Relaxed structures from a DFT study of a Ga vacancy near the interface of pseudomorphic Al0.25Ga0.75N on GaN(0001)

They can include metastable forms and reference structures, such as a clean host or a free molecule. Learned potentials proposed many of the starting structures, and made any amorphous part.

A periodic cell (Al20Ga139N160, charge +2, net moment 1 μB), relaxed in r2SCAN:
319
Lattice="12.7344 0 0 0 11.0283 0 0 0 25.7721" pbc="T T T"
N 6.362 1.844 0.703
N 9.557 1.843 0.658
N 0.02 1.853 0.698
N 3.162 1.853 0.652
N 4.724 4.593 0.698
N 7.958 4.597 0.695
N 11.2 4.594 0.697
N 0.004 7.342 0.658
N 3.179 7.342 0.699
N 6.358 7.35 0.657
N 9.559 7.351 0.7
N 1.593 10.105 0.703
N 4.768 10.116 0.697
N 7.96 10.111 0.7
N 11.144 10.115 0.699
Ga 4.783 0.916 1.34
Ga 7.963 0.921 1.335
Ga 11.123 0.918 1.343
Ga 6.372 3.673 1.342
Ga 9.549 3.667 1.33
Ga 4.779 6.448 1.346
Ga 7.953 6.444 1.333
Ga 11.148 6.447 1.346
Ga 3.189 9.202 1.349
Ga 6.369 9.187 1.332
Ga 9.547 9.192 1.344
Ga 12.728 9.2 1.34
Ga 1.598 0.903 1.357
Ga 3.233 3.619 1.397
Ga 12.695 3.633 1.403
Ga 1.585 6.563 1.385
N 1.594 0.916 3.292
N 4.769 0.925 3.283
N 7.961 0.926 3.282
N 11.146 0.925 3.284
N 0.007 3.675 3.311
N 3.178 3.674 3.305
N 6.362 3.682 3.282
N 9.557 3.68 3.275
N 1.59 6.431 3.295
N 4.778 6.434 3.287
N 7.957 6.437 3.28
N 11.144 6.434 3.287
N -0.001 9.186 3.286
N 3.184 9.188 3.292
N 6.366 9.192 3.281
N 9.551 9.194 3.289
Ga 6.369 1.84 3.934
Ga 9.549 1.841 3.938
Ga 4.789 4.607 3.949
Ga 7.96 4.601 3.93
Ga 11.13 4.606 3.948
Ga 3.2 7.358 3.95
Ga 6.373 7.359 3.938
Ga 9.545 7.357 3.935
Ga 1.591 10.1 3.944
Ga 4.78 10.11 3.937
Ga 7.958 10.114 3.932
Ga 11.139 10.11 3.938
Ga 0.002 1.82 3.956
Ga 3.183 1.82 3.959
Ga 1.593 4.599 3.959
Ga 12.718 7.359 3.953
N 0.001 1.839 5.889
N 3.183 1.839 5.891
N 6.367 1.84 5.878
N 9.552 1.841 5.88
N 1.593 4.598 5.889
N 4.775 4.596 5.885
N 7.96 4.596 5.875
N 11.144 4.596 5.885
N 0.001 7.353 5.888
N 3.184 7.352 5.886
N 6.367 7.354 5.881
N 9.552 7.353 5.88
N 1.592 10.11 5.885
N 4.776 10.112 5.881
N 7.959 10.111 5.878
N 11.144 10.112 5.881
Ga 1.592 0.917 6.54
Ga 4.78 0.919 6.534
Ga 7.959 0.92 6.528
Ga 11.139 0.919 6.534
Ga 3.186 3.678 6.54
Ga 6.371 3.676 6.532
Ga 9.548 3.677 6.532
Ga 12.733 3.677 6.54
Ga 1.593 6.437 6.54
Ga 4.779 6.436 6.536
Ga 7.96 6.434 6.529
Ga 11.139 6.436 6.536
Ga 3.186 9.194 6.535
Ga 6.369 9.193 6.53
Ga 9.549 9.192 6.53
Ga 12.733 9.194 6.535
N 1.592 0.92 8.481
N 4.777 0.92 8.478
N 7.959 0.921 8.474
N 11.142 0.92 8.478
N 0 3.677 8.483
N 3.184 3.678 8.48
N 6.368 3.678 8.478
N 9.551 3.678 8.476
N 1.592 6.434 8.481
N 4.776 6.434 8.478
N 7.96 6.434 8.474
N 11.142 6.434 8.478
N 0 9.192 8.478
N 3.184 9.191 8.48
N 6.368 9.192 8.475
N 9.551 9.191 8.477
Ga -0.001 1.837 9.125
Ga 3.185 1.839 9.123
Ga 6.369 1.838 9.123
Ga 9.55 1.839 9.12
Ga 1.593 4.597 9.127
Ga 4.777 4.597 9.124
Ga 7.961 4.598 9.123
Ga 11.14 4.597 9.124
Ga -0.001 7.354 9.123
Ga 3.185 7.352 9.125
Ga 6.369 7.354 9.12
Ga 9.55 7.353 9.122
Ga 1.591 10.11 9.125
Ga 4.779 10.111 9.123
Ga 7.958 10.112 9.121
Ga 11.142 10.111 9.123
N 0 1.836 11.074
N 3.185 1.839 11.069
N 6.369 1.837 11.072
N 9.551 1.84 11.067
N 1.595 4.597 11.075
N 4.775 4.597 11.073
N 7.962 4.598 11.072
N 11.14 4.597 11.073
N 0 7.353 11.068
N 3.185 7.35 11.073
N 6.369 7.353 11.067
N 9.55 7.351 11.072
N 1.59 10.111 11.073
N 4.779 10.112 11.072
N 7.957 10.112 11.072
N 11.144 10.112 11.072
Ga 1.594 0.921 11.713
Ga 4.776 0.921 11.714
Ga 7.961 0.921 11.715
Ga 11.14 0.921 11.714
Ga -0.001 3.677 11.704
Ga 3.185 3.675 11.715
Ga 6.369 3.677 11.704
Ga 9.55 3.675 11.715
Ga 1.591 6.436 11.714
Ga 4.779 6.435 11.713
Ga 7.958 6.435 11.715
Ga 11.143 6.435 11.713
Ga -0.001 9.19 11.713
Ga 3.185 9.192 11.702
Ga 6.369 9.189 11.714
Ga 9.55 9.191 11.703
N -0.001 3.677 13.649
N 6.369 3.677 13.65
N 3.185 9.192 13.647
N 9.55 9.19 13.649
N 1.623 0.938 13.671
N 4.747 0.938 13.672
N 7.99 0.938 13.674
N 11.11 0.938 13.673
N 3.185 3.641 13.673
N 9.55 3.641 13.673
N 1.561 6.453 13.672
N 4.809 6.452 13.671
N 7.929 6.451 13.674
N 11.172 6.452 13.671
N -0.001 9.156 13.67
N 6.369 9.155 13.672
Ga 0 1.838 14.283
Al 3.185 1.838 14.271
Ga 6.369 1.84 14.288
Al 9.55 1.84 14.276
Ga 1.592 4.596 14.283
Ga 4.779 4.596 14.284
Ga 7.96 4.596 14.29
Ga 11.141 4.596 14.285
Ga 3.187 7.354 14.281
Al 6.369 7.353 14.275
Ga 9.551 7.353 14.288
Al 12.732 7.354 14.269
Ga 1.593 10.109 14.282
Ga 4.777 10.11 14.284
Ga 7.96 10.11 14.287
Ga 11.141 10.11 14.285
N 3.185 1.836 16.168
N 9.55 1.841 16.174
N 0 1.872 16.243
N 6.369 1.877 16.249
N 1.562 4.578 16.244
N 4.81 4.578 16.245
N 11.172 4.578 16.244
N 3.189 7.39 16.239
N 6.37 7.352 16.173
N 9.551 7.388 16.248
N 12.729 7.354 16.164
N 1.623 10.09 16.241
N 4.748 10.093 16.243
N 7.99 10.093 16.248
N 11.11 10.093 16.244
N 7.929 4.577 16.252
Ga 1.598 0.92 16.833
Ga 4.773 0.922 16.84
Ga 7.965 0.923 16.844
Ga 11.135 0.922 16.84
Ga 3.188 3.668 16.829
Al 6.369 3.678 16.844
Ga 9.552 3.672 16.848
Al 12.732 3.675 16.829
Ga 1.587 6.446 16.823
Ga 4.783 6.437 16.841
Ga 7.954 6.437 16.847
Ga 11.148 6.436 16.842
Al 3.186 9.192 16.833
Ga 6.368 9.184 16.843
Al 9.55 9.191 16.84
Ga 12.733 9.185 16.836
N 6.366 3.679 18.747
N 12.732 3.674 18.729
N 3.187 9.193 18.729
N 9.551 9.19 18.738
N 1.625 0.933 18.799
N 4.745 0.939 18.805
N 7.992 0.94 18.809
N 11.108 0.939 18.806
N 3.185 3.635 18.797
N 9.554 3.642 18.819
N 4.809 6.448 18.808
N 11.175 6.446 18.81
N 1.559 6.469 18.779
N 7.927 6.451 18.814
N 6.367 9.152 18.808
N 12.731 9.155 18.798
Ga 1.588 4.614 19.337
Ga 0.002 1.839 19.381
Al 3.182 1.833 19.383
Ga 6.368 1.844 19.401
Al 9.551 1.839 19.402
Ga 4.776 4.591 19.397
Ga 7.954 4.593 19.411
Ga 11.155 4.59 19.404
Al 0.001 7.356 19.39
Ga 3.184 7.363 19.39
Al 6.367 7.352 19.402
Ga 9.552 7.358 19.401
Ga 1.597 10.099 19.389
Ga 4.771 10.107 19.397
Ga 7.964 10.107 19.4
Ga 11.137 10.106 19.397
N 3.172 1.835 21.289
N 9.553 1.842 21.301
N 1.562 4.615 21.288
N 6.364 7.349 21.3
N 3.188 7.395 21.348
N 12.733 7.355 21.28
N 0.012 1.875 21.363
N 6.364 1.881 21.372
N 4.775 4.565 21.395
N 7.925 4.571 21.387
N 11.212 4.561 21.404
N 9.556 7.386 21.371
N 1.624 10.079 21.357
N 4.741 10.098 21.367
N 7.992 10.093 21.368
N 11.112 10.096 21.367
Ga 1.597 0.896 21.938
Ga 4.767 0.928 21.949
Ga 11.14 0.927 21.943
Al 0.078 3.677 21.882
Ga 3.115 3.673 21.868
Ga 7.965 0.925 21.959
Al 6.351 3.676 21.969
Ga 9.564 3.67 21.963
Ga 1.588 6.45 21.97
Ga 4.77 6.444 21.95
Ga 7.954 6.441 21.96
Ga 11.162 6.442 21.951
Al 3.186 9.186 21.957
Ga 6.365 9.187 21.956
Al 9.552 9.193 21.959
Ga 12.732 9.175 21.955
N 0.4 3.713 23.846
N 1.621 0.886 23.912
N 4.709 0.986 23.921
N 7.995 0.961 23.926
N 11.132 0.977 23.918
N 2.788 3.671 23.907
N 6.304 3.693 23.876
N 9.613 3.656 23.935
N 1.557 6.516 23.881
N 4.793 6.453 23.92
N 7.923 6.462 23.925
N 11.195 6.45 23.919
N 12.721 9.147 23.923
N 3.194 9.19 23.858
N 6.361 9.164 23.922
N 9.553 9.2 23.86
N 1.58 4.159 24.424
Ga 0.042 1.759 24.537
Al 3.125 1.786 24.538
Ga 6.358 1.851 24.524
Al 9.56 1.853 24.534
Ga 4.716 4.639 24.534
Ga 7.956 4.609 24.515
Ga 11.216 4.633 24.532
Al 0.025 7.336 24.515
Ga 3.151 7.334 24.5
Al 6.36 7.361 24.528
Ga 9.555 7.36 24.518
Ga 1.595 10.055 24.517
Ga 4.764 10.116 24.513
Ga 7.961 10.117 24.519
Ga 11.141 10.108 24.516

A periodic cell (Al20Ga139N160, charge +2, net moment 1 μB), relaxed in r2SCAN:
319
Lattice="12.7344 0 0 0 11.0283 0 0 0 25.7721" pbc="T T T"
N 1.733 4.4 0.427
N 0.015 7.328 0.64
N 0.021 1.791 0.725
N 3.221 1.773 0.701
N 6.39 1.831 0.722
N 9.572 1.831 0.668
N 4.829 4.587 0.748
N 7.993 4.587 0.706
N 11.186 4.581 0.685
N 3.225 7.338 0.684
N 6.393 7.343 0.664
N 9.573 7.344 0.7
N 1.611 10.082 0.7
N 4.799 10.087 0.713
N 7.979 10.103 0.71
N 11.154 10.097 0.709
Ga 1.631 6.413 1.201
Ga 0.055 3.642 1.278
Ga 7.972 6.432 1.349
Ga 0.02 9.164 1.337
Ga 3.209 9.167 1.349
Ga 6.39 9.17 1.348
Ga 1.644 0.871 1.383
Ga 4.816 0.88 1.368
Ga 7.979 0.908 1.353
Ga 11.127 0.894 1.372
Ga 3.291 3.598 1.354
Ga 9.562 3.644 1.363
Ga 6.411 3.661 1.375
Ga 4.81 6.436 1.354
Ga 11.177 6.454 1.353
Ga 9.561 9.182 1.361
N 0.04 3.664 3.221
N 1.614 6.379 3.185
N 1.615 0.896 3.307
N 4.801 0.899 3.308
N 7.985 0.907 3.297
N 11.161 0.904 3.301
N 3.21 3.651 3.279
N 6.398 3.659 3.312
N 9.58 3.66 3.292
N 4.803 6.42 3.295
N 7.98 6.421 3.292
N 11.163 6.416 3.281
N 0.021 9.165 3.282
N 3.2 9.169 3.293
N 6.389 9.174 3.295
N 9.571 9.176 3.3
Ga 0.024 1.827 3.928
Ga 1.621 4.576 3.916
Ga 4.803 4.584 3.94
Ga 7.985 4.587 3.949
Ga 11.177 4.578 3.92
Ga 0.037 7.32 3.906
Ga 3.195 7.321 3.907
Ga 6.39 7.341 3.948
Ga 9.57 7.338 3.942
Ga 1.61 10.081 3.945
Ga 4.795 10.084 3.946
Ga 7.977 10.096 3.945
Ga 11.166 10.086 3.944
Ga 3.211 1.814 3.951
Ga 6.392 1.82 3.953
Ga 9.569 1.822 3.954
N 0.017 1.832 5.872
N 3.2 1.826 5.89
N 6.385 1.825 5.896
N 9.569 1.827 5.893
N 1.609 4.581 5.862
N 4.792 4.581 5.884
N 7.98 4.584 5.891
N 11.168 4.58 5.866
N 0.025 7.333 5.858
N 3.192 7.333 5.861
N 6.385 7.34 5.891
N 9.571 7.339 5.886
N 1.606 10.095 5.886
N 4.79 10.093 5.891
N 7.976 10.098 5.891
N 11.162 10.096 5.887
Ga 1.606 0.907 6.527
Ga 4.792 0.904 6.535
Ga 7.976 0.907 6.538
Ga 11.162 0.908 6.529
Ga 0.02 3.666 6.527
Ga 3.199 3.665 6.527
Ga 6.385 3.665 6.534
Ga 9.573 3.667 6.53
Ga 1.608 6.417 6.522
Ga 4.787 6.422 6.523
Ga 7.977 6.423 6.534
Ga 11.165 6.42 6.517
Ga 0.017 9.171 6.524
Ga 3.197 9.171 6.525
Ga 6.383 9.179 6.534
Ga 9.568 9.179 6.533
N 1.6 0.912 8.476
N 4.785 0.912 8.482
N 7.971 0.913 8.485
N 11.156 0.913 8.477
N 0.012 3.67 8.477
N 3.192 3.67 8.476
N 6.378 3.671 8.484
N 9.565 3.671 8.478
N 1.602 6.423 8.471
N 4.783 6.427 8.473
N 7.971 6.427 8.482
N 11.156 6.425 8.469
N 0.01 9.179 8.474
N 3.193 9.18 8.477
N 6.378 9.184 8.482
N 9.562 9.183 8.483
Ga 0.011 1.831 9.121
Ga 3.192 1.832 9.118
Ga 6.377 1.831 9.122
Ga 9.563 1.833 9.12
Ga 1.603 4.589 9.121
Ga 4.783 4.59 9.118
Ga 7.972 4.589 9.121
Ga 11.154 4.59 9.12
Ga 0.011 7.343 9.116
Ga 3.192 7.343 9.118
Ga 6.376 7.346 9.116
Ga 9.564 7.343 9.118
Ga 1.6 10.102 9.116
Ga 4.785 10.102 9.119
Ga 7.968 10.103 9.122
Ga 11.155 10.103 9.118
N 0.005 1.836 11.076
N 3.186 1.838 11.07
N 6.371 1.834 11.075
N 9.557 1.838 11.073
N 1.597 4.595 11.075
N 4.776 4.595 11.073
N 7.967 4.594 11.076
N 11.146 4.595 11.075
N 0.005 7.349 11.069
N 3.186 7.347 11.073
N 9.557 7.347 11.073
N 6.371 7.351 11.067
N 1.594 10.111 11.071
N 4.781 10.109 11.073
N 7.961 10.109 11.075
N 11.15 10.111 11.073
Ga 1.596 0.92 11.713
Ga 4.777 0.919 11.711
Ga 7.963 0.92 11.711
Ga 11.146 0.92 11.714
Ga 0.004 3.676 11.706
Ga 3.186 3.674 11.714
Ga 6.37 3.675 11.699
Ga 9.556 3.675 11.715
Ga 1.594 6.432 11.714
Ga 4.78 6.433 11.71
Ga 7.96 6.434 11.709
Ga 11.148 6.432 11.714
Ga 0.004 9.188 11.708
Ga 3.187 9.19 11.698
Ga 6.37 9.187 11.71
Ga 9.555 9.19 11.697
N 6.363 3.68 13.649
N 3.182 9.196 13.648
N 9.548 9.195 13.647
N 1.618 0.944 13.679
N 4.742 0.943 13.673
N 7.986 0.943 13.674
N 11.112 0.944 13.681
N 3.178 3.647 13.679
N 9.55 3.647 13.681
N 12.732 3.681 13.66
N 1.559 6.452 13.679
N 4.805 6.455 13.671
N 7.924 6.456 13.672
N 11.171 6.452 13.679
N 6.364 9.159 13.673
N 12.733 9.159 13.67
Al 3.182 1.843 14.272
Ga 6.363 1.844 14.286
Al 9.546 1.843 14.271
Ga 12.733 1.846 14.296
Ga 1.587 4.598 14.294
Ga 4.773 4.601 14.282
Ga 7.951 4.601 14.283
Ga 11.142 4.598 14.294
Ga 3.185 7.358 14.281
Al 6.363 7.358 14.272
Ga 9.544 7.358 14.279
Al 12.732 7.359 14.268
Ga 1.59 10.114 14.28
Ga 4.773 10.116 14.284
Ga 7.955 10.115 14.281
Ga 11.139 10.112 14.278
N 3.179 1.848 16.172
N 9.538 1.846 16.171
N 4.797 4.588 16.244
N 7.912 4.588 16.247
N 3.182 7.399 16.242
N 6.356 7.361 16.172
N 9.537 7.399 16.241
N 12.727 7.366 16.166
N 1.617 10.102 16.244
N 4.738 10.106 16.246
N 7.979 10.102 16.244
N 11.102 10.1 16.241
N 6.356 1.887 16.251
N 12.729 1.889 16.276
N 1.548 4.585 16.27
N 11.168 4.584 16.272
Ga 1.603 0.927 16.837
Ga 4.762 0.933 16.85
Ga 7.949 0.931 16.841
Ga 11.119 0.927 16.829
Ga 3.184 3.676 16.836
Al 6.351 3.688 16.846
Ga 9.527 3.676 16.83
Ga 4.774 6.443 16.847
Ga 7.94 6.448 16.84
Ga 1.582 6.46 16.828
Ga 11.136 6.46 16.825
Al 3.18 9.201 16.835
Ga 6.357 9.193 16.841
Al 9.538 9.202 16.832
Ga 12.727 9.199 16.835
Al 12.727 3.689 16.872
N 3.179 9.208 18.73
N 9.533 9.209 18.731
N 1.631 0.945 18.813
N 11.085 0.945 18.8
N 4.724 0.96 18.82
N 7.973 0.954 18.807
N 3.179 3.65 18.805
N 9.512 3.649 18.802
N 6.338 3.692 18.751
N 12.72 3.695 18.837
N 1.551 6.488 18.79
N 4.796 6.455 18.814
N 7.909 6.466 18.806
N 11.155 6.485 18.792
N 6.352 9.166 18.805
N 12.723 9.173 18.798
Ga 12.724 1.791 19.347
Ga 11.067 4.645 19.337
Al 9.527 1.848 19.398
Al 3.177 1.864 19.429
Ga 6.351 1.859 19.411
Ga 4.758 4.604 19.435
Ga 7.916 4.611 19.405
Ga 1.637 4.657 19.36
Ga 3.183 7.383 19.406
Al 6.349 7.367 19.404
Ga 9.523 7.385 19.395
Al 12.723 7.377 19.393
Ga 1.595 10.105 19.4
Ga 4.76 10.125 19.404
Ga 7.944 10.122 19.399
Ga 11.12 10.109 19.397
N 3.16 1.891 21.346
N 9.537 1.858 21.298
N 6.348 7.367 21.299
N 12.709 7.375 21.274
N 6.351 1.898 21.377
N 12.726 1.875 21.366
Al 12.715 3.706 21.404
N 1.546 4.63 21.358
N 4.739 4.577 21.427
N 7.887 4.591 21.377
N 11.125 4.607 21.355
N 3.179 7.412 21.351
N 9.528 7.412 21.361
N 1.614 10.102 21.365
N 4.732 10.121 21.366
N 7.976 10.112 21.363
N 11.096 10.115 21.363
Ga 9.508 3.682 21.944
Ga 11.135 6.479 21.933
Ga 1.601 0.92 21.957
Ga 4.758 0.944 21.976
Ga 7.944 0.938 21.967
Ga 11.115 0.938 21.95
Al 6.321 3.69 21.985
Ga 1.568 6.495 22.026
Ga 4.758 6.459 21.976
Ga 7.93 6.459 21.962
Al 3.183 9.203 21.966
Ga 6.352 9.202 21.963
Al 9.533 9.215 21.953
Ga 12.721 9.196 21.963
Ga 3.088 3.714 22.053
N 1.645 0.914 23.919
N 4.736 0.975 23.936
N 7.998 0.969 23.929
N 11.121 0.993 23.919
N 6.301 3.692 23.884
N 9.532 3.655 23.914
N 4.811 6.467 23.931
N 7.917 6.47 23.925
N 11.162 6.489 23.897
N 1.553 6.627 23.884
N 3.22 9.225 23.855
N 6.371 9.171 23.923
N 9.539 9.226 23.852
N 12.7 9.19 23.922
N 2.999 3.68 24.173
Ga 6.363 1.856 24.55
Ga 7.879 4.619 24.537
Al 0.03 7.363 24.51
Ga 3.16 7.356 24.495
Al 6.357 7.374 24.542
Ga 9.512 7.415 24.528
Ga 1.615 10.037 24.523
Ga 4.782 10.122 24.536
Ga 7.949 10.133 24.534
Ga 11.122 10.1 24.537
Ga 0.047 1.567 24.635
Al 3.179 1.787 24.603
Al 9.547 1.855 24.555
Ga 4.738 4.653 24.596
Ga 10.857 4.794 24.62
N 1.715 4.001 24.815

A periodic cell (Al20Ga139N160, charge +3), relaxed in r2SCAN:
319
Lattice="12.7344 0 0 0 11.0283 0 0 0 25.7721" pbc="T T T"
N 3.17 1.826 0.646
N 0.009 1.821 0.69
N 6.364 1.846 0.698
N 9.552 1.845 0.654
N 4.75 4.602 0.686
N 7.957 4.607 0.682
N 11.173 4.604 0.684
N 6.359 7.347 0.652
N 9.557 7.349 0.696
N 3.198 7.362 0.69
N 12.72 7.361 0.65
N 1.593 10.105 0.701
N 4.783 10.109 0.685
N 7.96 10.11 0.695
N 11.127 10.108 0.686
Ga 4.813 0.883 1.34
Ga 7.962 0.914 1.332
Ga 11.091 0.884 1.342
Ga 6.408 3.672 1.34
Ga 9.511 3.666 1.327
Ga 7.953 6.449 1.331
Ga 3.207 9.231 1.346
Ga 6.378 9.18 1.33
Ga 9.536 9.184 1.343
Ga 12.709 9.23 1.337
Ga 1.597 0.896 1.365
Ga 3.456 3.494 1.446
Ga 4.787 6.456 1.351
Ga 11.138 6.455 1.352
Ga 1.585 6.78 1.424
Ga 12.464 3.503 1.454
N 1.593 0.914 3.293
N 4.769 0.924 3.279
N 7.96 0.925 3.279
N 11.143 0.923 3.28
N 0.002 3.671 3.295
N 3.18 3.67 3.288
N 6.361 3.681 3.278
N 9.556 3.679 3.27
N 1.588 6.433 3.275
N 4.778 6.434 3.286
N 7.956 6.435 3.277
N 11.141 6.434 3.287
N 3.184 9.188 3.287
N 6.366 9.191 3.278
N 9.549 9.193 3.286
N 12.732 9.186 3.281
Ga 6.371 1.838 3.941
Ga 9.545 1.84 3.944
Ga 1.592 4.599 3.939
Ga 7.959 4.604 3.938
Ga 6.377 7.361 3.944
Ga 9.539 7.36 3.941
Ga 4.784 10.107 3.945
Ga 7.957 10.113 3.937
Ga 11.133 10.107 3.946
Ga 0.001 1.802 3.972
Ga 3.181 1.803 3.975
Ga 4.801 4.616 3.964
Ga 11.115 4.615 3.964
Ga 3.212 7.362 3.961
Ga 12.704 7.363 3.965
Ga 1.591 10.095 3.951
N 0 1.838 5.891
N 3.182 1.838 5.893
N 6.365 1.84 5.878
N 9.551 1.84 5.88
N 1.591 4.596 5.863
N 4.773 4.595 5.886
N 7.959 4.595 5.876
N 11.143 4.595 5.886
N 0 7.351 5.887
N 3.182 7.351 5.885
N 6.366 7.353 5.881
N 9.55 7.352 5.88
N 1.591 10.108 5.885
N 4.774 10.111 5.881
N 7.958 10.111 5.878
N 11.143 10.11 5.882
Ga 4.782 0.917 6.543
Ga 7.957 0.918 6.535
Ga 11.135 0.917 6.543
Ga -0.001 3.677 6.543
Ga 3.183 3.678 6.543
Ga 6.371 3.673 6.541
Ga 9.545 3.674 6.541
Ga 1.591 6.434 6.542
Ga 4.779 6.437 6.545
Ga 7.958 6.433 6.537
Ga 11.136 6.436 6.545
Ga 3.185 9.194 6.544
Ga 6.369 9.192 6.537
Ga 9.547 9.191 6.537
Ga 12.731 9.194 6.544
Ga 1.59 0.914 6.55
N 1.591 0.919 8.483
N 4.775 0.92 8.479
N 7.958 0.92 8.475
N 11.141 0.92 8.48
N 0.001 3.678 8.479
N 3.181 3.678 8.477
N 6.366 3.677 8.48
N 9.55 3.677 8.478
N 1.591 6.431 8.477
N 4.774 6.433 8.479
N 7.958 6.433 8.476
N 11.141 6.433 8.48
N 3.183 9.19 8.482
N 6.366 9.191 8.477
N 9.549 9.191 8.479
N 12.733 9.19 8.48
Ga 3.184 1.838 9.129
Ga 6.368 1.837 9.13
Ga 9.548 1.838 9.128
Ga 12.732 1.837 9.131
Ga 1.592 4.596 9.133
Ga 4.775 4.596 9.13
Ga 7.959 4.597 9.13
Ga 11.139 4.596 9.13
Ga 3.183 7.351 9.13
Ga 6.368 7.354 9.127
Ga 9.548 7.352 9.129
Ga 12.733 7.352 9.128
Ga 1.59 10.108 9.132
Ga 4.777 10.11 9.13
Ga 7.957 10.111 9.128
Ga 11.141 10.11 9.13
N -0.001 1.836 11.075
N 3.184 1.839 11.07
N 6.367 1.836 11.075
N 9.55 1.839 11.07
N 1.593 4.597 11.076
N 4.773 4.596 11.074
N 7.961 4.597 11.075
N 11.139 4.596 11.074
N 3.183 7.35 11.075
N -0.001 7.352 11.069
N 6.367 7.353 11.069
N 9.55 7.35 11.074
N 1.589 10.111 11.075
N 4.778 10.111 11.075
N 7.956 10.112 11.074
N 11.143 10.111 11.075
Ga 1.593 0.921 11.718
Ga 4.774 0.921 11.719
Ga 7.96 0.92 11.72
Ga 11.139 0.921 11.719
Ga 3.184 3.675 11.72
Ga 6.367 3.676 11.708
Ga 9.549 3.675 11.72
Ga 12.733 3.677 11.709
Ga 1.59 6.435 11.719
Ga 4.778 6.435 11.718
Ga 7.957 6.434 11.72
Ga 11.142 6.435 11.718
Ga 3.184 9.191 11.707
Ga 6.367 9.189 11.719
Ga 9.549 9.191 11.708
Ga 12.733 9.189 11.718
N 3.184 9.192 13.649
N 1.622 0.938 13.674
N 4.745 0.938 13.674
N 7.99 0.938 13.677
N 11.11 0.938 13.675
N 3.184 3.641 13.675
N 9.549 3.641 13.676
N 6.368 3.677 13.652
N 12.733 3.677 13.652
N 1.56 6.452 13.675
N 4.808 6.451 13.673
N 7.928 6.451 13.677
N 11.171 6.451 13.673
N 6.367 9.155 13.675
N 9.549 9.19 13.652
N 12.733 9.156 13.673
Ga -0.001 1.838 14.286
Al 3.184 1.838 14.274
Ga 6.367 1.84 14.29
Al 9.55 1.84 14.278
Ga 1.591 4.596 14.286
Ga 4.777 4.596 14.287
Ga 7.959 4.596 14.292
Ga 11.14 4.596 14.287
Ga 3.186 7.354 14.283
Al 6.368 7.353 14.277
Ga 9.55 7.353 14.29
Al 12.731 7.354 14.272
Ga 1.591 10.109 14.284
Ga 4.776 10.11 14.286
Ga 7.959 10.11 14.289
Ga 11.14 10.11 14.287
N 3.184 1.837 16.171
N 9.55 1.842 16.177
N -0.001 1.873 16.246
N 1.561 4.579 16.247
N 4.809 4.578 16.247
N 11.171 4.578 16.247
N 3.188 7.39 16.241
N 6.368 7.352 16.175
N 12.729 7.355 16.167
N 1.622 10.091 16.243
N 4.747 10.093 16.246
N 7.99 10.093 16.249
N 11.109 10.093 16.246
N 6.368 1.877 16.251
N 7.929 4.577 16.254
N 9.55 7.387 16.251
Ga 1.597 0.92 16.833
Ga 4.771 0.922 16.838
Ga 7.965 0.923 16.842
Ga 11.135 0.923 16.839
Ga 3.187 3.669 16.829
Al 6.367 3.678 16.843
Ga 9.551 3.672 16.847
Al 12.731 3.676 16.83
Ga 1.586 6.447 16.822
Ga 4.782 6.437 16.84
Ga 7.953 6.437 16.845
Ga 11.148 6.436 16.842
Al 3.185 9.192 16.833
Ga 6.367 9.184 16.841
Al 9.55 9.191 16.839
Ga 12.732 9.185 16.835
N 6.365 3.68 18.75
N 12.732 3.675 18.733
N 3.186 9.193 18.731
N 9.55 9.19 18.739
N 1.624 0.934 18.802
N 4.744 0.94 18.807
N 7.992 0.941 18.809
N 11.109 0.94 18.809
N 3.184 3.636 18.8
N 9.554 3.643 18.822
N 4.808 6.448 18.811
N 11.176 6.447 18.813
N 1.559 6.47 18.781
N 7.926 6.451 18.814
N 6.367 9.152 18.808
N 12.731 9.155 18.8
Ga 1.588 4.617 19.334
Ga 0.002 1.84 19.378
Al 3.182 1.833 19.38
Ga 6.368 1.844 19.395
Al 9.55 1.839 19.397
Ga 4.774 4.592 19.393
Ga 7.954 4.594 19.405
Ga 11.155 4.591 19.4
Al 0.001 7.356 19.389
Ga 3.183 7.363 19.388
Al 6.366 7.353 19.397
Ga 9.552 7.358 19.395
Ga 1.596 10.099 19.384
Ga 4.77 10.107 19.392
Ga 7.963 10.107 19.393
Ga 11.137 10.106 19.391
N 3.172 1.837 21.292
N 9.552 1.843 21.299
N 1.562 4.62 21.291
N 6.363 7.349 21.299
N -0.001 7.356 21.283
N 0.012 1.876 21.367
N 6.365 1.88 21.37
N 4.773 4.565 21.399
N 7.924 4.572 21.387
N 11.213 4.561 21.41
N 3.187 7.396 21.352
N 9.556 7.386 21.369
N 1.623 10.08 21.357
N 4.741 10.099 21.366
N 7.991 10.093 21.365
N 11.11 10.097 21.366
Ga 1.596 0.896 21.928
Ga 4.769 0.928 21.937
Ga 7.963 0.924 21.948
Ga 11.137 0.927 21.93
Al 0.08 3.678 21.875
Ga 3.112 3.676 21.861
Ga 4.769 6.446 21.941
Ga 11.161 6.443 21.942
Al 3.185 9.188 21.948
Ga 6.366 9.187 21.945
Al 9.55 9.192 21.949
Ga 12.731 9.178 21.945
Al 6.351 3.675 21.959
Ga 9.562 3.669 21.951
Ga 7.953 6.442 21.95
Ga 1.587 6.452 21.976
N 1.621 0.889 23.914
N 4.713 0.986 23.916
N 7.994 0.959 23.922
N 11.125 0.976 23.914
N 0.406 3.713 23.857
N 2.779 3.668 23.918
N 6.307 3.691 23.871
N 9.61 3.654 23.93
N 1.555 6.517 23.891
N 4.792 6.454 23.919
N 7.922 6.463 23.92
N 11.194 6.451 23.919
N 3.195 9.196 23.855
N 6.362 9.162 23.917
N 9.55 9.197 23.854
N 12.719 9.153 23.92
Ga 0.034 1.746 24.519
Al 3.132 1.778 24.525
Ga 6.361 1.85 24.512
Al 9.555 1.852 24.523
N 1.577 4.111 24.463
Ga 4.726 4.64 24.515
Ga 7.956 4.611 24.495
Ga 11.207 4.634 24.511
Al 0.024 7.342 24.499
Ga 3.149 7.339 24.48
Al 6.361 7.361 24.52
Ga 9.552 7.36 24.509
Ga 1.594 10.055 24.506
Ga 4.769 10.115 24.494
Ga 7.96 10.115 24.508
Ga 11.134 10.105 24.497
